When the dissociation of adsorbed MoOF$_4$ into adsorbed MoF$_4$ and O on Al-precovered Mo(110) (14.3 Al atoms per nm²) (1.12 nm² cell) is calculated with harmonic transition-state theory on rev-vdW-DF2 (remark: this method missed its lab check on clean surfaces' barriers; the barrier may be far too high, as the path may not begin at the reactant's lowest pose; the barrier may be far too high, as the top wasn't joined to the reactant; no saddle, as the path falls straight to the products; may be too fast, as any rise to the separated fragments isn't counted), the log10 of the reaction probability per gas-surface collision at 300 °C is 0.0.
When the conversion of surface-bound HCOOH to surface-bound COOH and one H adatom on Ru(0001) with acac preadsorbed at an areal density of 2.5 nm⁻² (1.59 nm² cell, acac: acetylacetonate) is calculated with harmonic transition-state theory on r2SCAN+rVV10//rev-vdW-DF2 (remark: the same calculation in rev-vdW-DF2 missed its lab check on clean surfaces' barriers; any barrier to entering the layer is left out; the saddle is mainly another motion than the bond's breaking), the log10 of the probability of reaction per impinging gas molecule at 300 °C, provided the layer does not block it is 0.0.